With DFT (r2SCAN), we obtain for Cu2HgS2 [No. 14] a magnetic moment of 0.00 μB/atom.
With r²SCAN+U+rVV10, we obtain for Ca2FeSeCl4 [No. 2] a magnetic moment of 0.00 μB/atom.
Calculations on Cu2BrCl [P-4m2] with r²SCAN+rVV10 yield a magnetic moment of 0.00 μB/atom.
Calculations on Be3AlC2 [No. 194] with DFT (r2SCAN) yield a magnetic moment of 0.00 μB/atom.
With DFT (r2SCAN), we obtain for berdesinskiite (TiV2O5) a magnetic moment of 0.00 μB/atom.
Calculations on NiCo2SiS4 [No. 121] with DFT (r2SCAN) (remark: the magnetic order is undecided) yield a magnetic moment of 0.75 μB/atom.
Calculations on Rb2C6I [P-3m1] with rev-vdW-DF2 yield a magnetic moment of 0.00 μB/atom.
With DFT (r2SCAN), we obtain for Li4BaI5 [No. 129] a magnetic moment of 0.10 μB/atom.
With DFT (PBE), we obtain for Rb2Ti2O5 [C2/m] a magnetic moment of 0.00 μB/atom.
Calculations on Li3InBr6 [C2/m] with HSEsol yield a magnetic moment of 0.00 μB/atom.
Calculations on LaPtSi [I41md] with DFT (PBE) yield a magnetic moment of 0.00 μB/atom.
Calculations on In2AlAs3 [No. 119] with r²SCAN+rVV10 yield a magnetic moment of 0.00 μB/atom.